Calculated properties

Compound, System, Method, Remark, Dissolution energy relative to bulk W [eV], Incorporation energy relative to an isolated W atom [eV]
an extra W atom in amorphous LaAlO3, "charge +4, Fermi level at mid-gap, mean over cells' lowest sites", r2SCAN+rVV10 on r2SCAN geometries, not checked against measurements; a learned potential made the glass, 1.36, -6.99